1. tetragonal BaRh₂GeAs (I4mm, tetragonal), (001) biaxial strain, ε = +3%: rev-vdW-DF2 density of states N(E) averaged over approximately EF ± 0.2 eV 0.612 states/eV per atom, E_strained − E_unstrained 15.59 meV/atom, ⟨σ∥⟩ (tension positive) 3.418 GPa
2. monoclinic Mg₃CuS₃Se (Cm, monoclinic): r2SCAN+SOC density of states N(E) averaged over approximately EF ± 0.2 eV 0.533 states/eV per atom